Task: estimate the DFT (r2SCAN) result for CaLu2Hf3N6 (space group C2/m).
Answer: density 11.22 g/cc, energy relative to competing phases -3 meV/atom, E<sub>coh</sub> 6.84 eV/atom and electronic density of states at the Fermi level N(E<sub>F</sub>) 0.17 per eV per atom

Task: estimate the DFT (r2SCAN) result for titanium cadmium lead boride (Ti<sub>10</sub>Cd<sub>2</sub>PbB<sub>16</sub>) (space group Immm).
Answer: density 5.77 g/cc, energy relative to competing phases 43 meV/atom, E<sub>coh</sub> 6.10 eV/atom and electronic density of states at the Fermi level N(E<sub>F</sub>) 0.26 per eV per atom

Task: estimate the DFT (r2SCAN) result for the Hf-Ni compound HfNi<sub>7</sub> (space group Fm-3m).
Answer: density 10.52 g/cc, energy relative to competing phases 127 meV/atom, E<sub>coh</sub> 4.99 eV/atom and electronic density of states at the Fermi level N(E<sub>F</sub>) 0.93 per eV per atom

Experiment gives MgO (Fm-3m) a density of 3.58 g/cm³ (Irtran 5) and a cohesive energy of 1000 kJ/mol.
Q: What does DFT (r2SCAN) give for magnesium oxide (MgO)?
A: The density is 3.60 g/cc, the energy relative to competing phases is -1570 meV/atom and the E<sub>coh</sub> is 5.25 eV/atom.

Task: estimate the PBE0 result for Li47TcO23N (space group Pm).
Answer: density 2.35 g/cc and energy relative to competing phases 172 meV/atom

Q: What does rev-vdW-DF2 give for BiTe2 (space group R-3m)?
A: The density is 7.63 g/cc and the electronic density of states at the Fermi level N(E<sub>F</sub>) is 0.908 per eV per atom.

Task: estimate the r2SCAN+rVV10 result for Be<sub>4</sub>AsPI<sub>2</sub> (space group I-42m).
Answer: density 4.11 g/cc, energy relative to competing phases 111 meV/atom and E<sub>coh</sub> 3.43 eV/atom

Q: What does r2SCAN+rVV10 give for TlTaWMoSe6 (space group P-6)?
A: The density is 7.63 g/cc, the energy relative to competing phases is -2 meV/atom and the E<sub>coh</sub> is 4.83 eV/atom.

Q: What does DFT (r2SCAN) give for strontium rhodium oxide (SrRh<sub>2</sub>O<sub>4</sub>) (space group Pnma)?
A: The density is 7.38 g/cc, the energy relative to competing phases is -36 meV/atom and the E<sub>coh</sub> is 5.04 eV/atom.

Task: estimate the DFT (r2SCAN) result for KBa<sub>3</sub>BiZn<sub>2</sub>Ge<sub>3</sub>O<sub>14</sub> (space group P2<sub>1</sub>).
Answer: density 5.09 g/cc, energy relative to competing phases 56 meV/atom and E<sub>coh</sub> 4.72 eV/atom

Task: estimate the r2SCAN+rVV10 result for actinium scandium sulfide (AcScS<sub>3</sub>) (space group Pnma).
Answer: density 5.17 g/cc, energy relative to competing phases -53 meV/atom and E<sub>coh</sub> 5.91 eV/atom

Task: estimate the DFT (r2SCAN) result for copper antimonide (CuSb<sub>2</sub>) (space group Pnnm).
Answer: density 7.36 g/cc, energy relative to competing phases 88 meV/atom, E<sub>coh</sub> 2.91 eV/atom and electronic density of states at the Fermi level N(E<sub>F</sub>) 0.42 per eV per atom